Simulation summary

formula & space group & system & functional & room-temperature resistivity [micro-ohm cm] \\
\hline
rhombohedral Zr$_{2}$PdN & R-3m & lattice fixed to that of Ti$_{2}$PdN & PBEsol & 21.8 \\
tetragonal LuCoBN & P4/nmm & - & PBEsol & 12.3 \\